First-principles data

r²SCAN predicts that Bi2CuO4 (P4/ncc) has an electron density of states mass of 7.9 m_e, an effective density of conduction states at 300 K of 5.5e+20 per cm³, a distance to the next conduction band of its spin of 0.00 eV, a hole mass of 3.5 m_e, a hole density of states mass of 4.6 m_e and an effective density of valence states at 300 K of 2.5e+20 per cm³.